* Bi4Te3Se3, neutral Te monovacancy (V_Te) (3-fold site) in a sheet, periodic cell with 20 atoms: PBE (remark: doubtful) ionization energy 5.04 eV
* Co2Cu3 (Immm), (0 0 1) surface plane, d_slab = 12.6 Å: PBEsol work function 4.49 eV
* wurtzite ZnSe (P63mc), neutral Se vacancy, 36-atom cell: PBE0@PBE calculated widest gap near the Fermi level 3.233 eV, calculated gap between filled and empty levels 3.233 eV; vs expt.: undoped ZnSe (wurtzite, P63mc): band gap = 2.8 eV
* Nb2Mn (P-3m1): LDA calculated band gap 0.00 eV